| compound | space group | functional | average bond length from Ni to its 15 closest atoms [Å] |
|---|---|---|---|
| Fe3NiB2 | Fmm2 | DFT-PBEsol | 2.465 |